Simulation summary

NbO(AsO4) (space group P4/n) / DFT-HSE06 / theoretical least direct gap 4.94 eV / theoretical band gap with spin-orbit coupling 4.71 eV
LiTmTe2 (space group P-3m1) / DFT-HSE06 (remark: 4f levels left out) / theoretical least direct gap 2.60 eV / theoretical band gap with spin-orbit coupling 1.30 eV
MgCd3S4 (space group P-43m) / HSE06+D3 / theoretical least direct gap 2.77 eV / theoretical band gap with spin-orbit coupling 2.75 eV / density 4.27 g/cm³ / energy above competing phases 31 meV/atom
ScAlN2 (space group P63mc) / r2SCAN+rVV10 / theoretical least direct gap 3.73 eV
Ba2InNbO6 (space group Fm-3m) / DFT-HSE06 / theoretical least direct gap 5.21 eV
stannite Cu2HgSiTe4 (space group I-42m) / DFT-HSE06 / theoretical least direct gap 0.88 eV
LaAs2P3 (space group P21/m) / DFT-HSE06 / theoretical least direct gap 1.00 eV / theoretical band gap with spin-orbit coupling 0.28 eV / density 4.77 g/cm³ / energy above competing phases 72 meV/atom
CsYZnTe3 (space group Cmcm) / DFT-HSE06 / theoretical least direct gap 2.14 eV